We ran hybrid DFT (HSE06) on the (100) surface plane of Ni$_{2}$AuZn [Pmmn] (t$_{film}$ = 10.6 Å) and found that its workfunction is 4.85 eV.

When the (010) surface plane of Ba$_{6}$NO$_{3}$F$_{2}$ [C2/m] (t$_{film}$ = 5.9 Å) is calculated with hybrid DFT (HSE06), the workfunction is 2.13 eV.

When the (010) surface plane of La$_{2}$PtSn$_{2}$ [C2/m] (t$_{film}$ = 4.6 Å) is calculated with rev-vdW-DF2, the workfunction is 3.08 eV.

When the (100) surface plane of ScNiSn [Pnma] (t$_{film}$ = 6.6 Å) is calculated with DFT-PBEsol (remark: doubtful: this method may have relaxed the cell to another structure than the given one), the workfunction is 4.19 eV.

We ran rVV10 on a sheet of AuBi2F12 [P-1] (2 layers) (remark: doubtful: the cells may differ in a second way, such as a distortion that only some of them made, so their differences needn't come from the stated change) and found that its workfunction is 9.54 eV.

We ran DFT-PBEsol on the (001) surface plane of TaNiB [Cmcm] (t$_{film}$ = 7.6 Å) and found that its workfunction is 4.46 eV.

We ran DFT (r2SCAN) on a (010)-oriented film of Au$_{4}$AgSn (approximately 13 Å thick, indexed in the unit cell of the ordered structure) and found that its workfunction is 4.87 eV.

We ran v2-sregTM on the (110) surface plane of Ca$_{2}$AgIn [Fm$\bar{3}$m] (t$_{film}$ = 5.3 Å) and found that its workfunction is 3.13 eV.